First-principles data

According to DFT (PBEsol), Be2Zn2STe3 (space group Cm) has a shortest Be–neighbor distance in the first coordination shell of 2.103 Å and a longest center-to-vertex distance in the Be coordination polyhedron of 2.132 Å.